First-principles data

* Ir3In3Ge4 in Im-3m, (321) surface: r2SCAN meta-GGA surface energy γ 1.1 J m-2
* MoO3 in Ama2, (010) surface: r2SCAN meta-GGA surface energy γ 0.0 J m-2
* Au2 Cs1 Zn1 in R-3m, no. 166, (10-17) slab: r2SCAN meta-GGA surface energy γ 0.4 J m-2
* Au1 Lu1 Te4 Zn2 in R3m, no. 160, (0001) slab: r2SCAN+rVV10 (remark: may be polar) surface energy γ 0.5 J m-2
* C1 Nb3 in Pmmn, no. 59, (031) slab: r2SCAN meta-GGA surface energy γ 2.5 J m-2
* ordered MgIn$_{0.25}$Ga$_{0.75}$SbSe in P3m1, no. 156, (11-21) slab: r2SCAN+rVV10 (remark: may be polar) surface energy γ 0.6 J m-2
* C5 Ti4 V1 in I4/m, no. 87, (001) slab: r2SCAN meta-GGA surface energy γ 1.6 J m-2
* F2 O1 S1 in P2$_{1}$/c, no. 14, (102) slab: r2SCAN+rVV10 surface energy γ 0.1 J m-2
* Er1 Ni1 Si2 Zn1 in P4/nmm, no. 129, (101) slab, no spin: r2SCAN meta-GGA surface energy γ 1.4 J m-2
* In2 Nd1 O6 Y1 in P31m, no. 157, (11-21) slab: r2SCAN+rVV10 (remark: may be polar) surface energy γ 1.6 J m-2
* Ca1 Ir1 O3 in Cmcm, no. 63, (130) slab: r2SCAN meta-GGA surface energy γ 1.4 J m-2
* N3 Nb3 Zr1 in Pm-3m, no. 221, (100) slab: DFT (PBEsol) surface energy γ 1.9 J m-2
* Al1 Cu1 S2 in Pna2$_{1}$, no. 33, (120) slab: r2SCAN meta-GGA surface energy γ 0.6 J m-2
* Zn4In15GaO4N16 in P1, (010) surface: r2SCAN+rVV10 surface energy γ 1.6 J m-2
* B1 H1 O2 in P2$_{1}$, no. 4, (010) slab: r2SCAN meta-GGA surface energy γ 0.5 J m-2
* MgCoIrS4 in Imma, (101) surface, no spin: r2SCAN meta-GGA surface energy γ 1.2 J m-2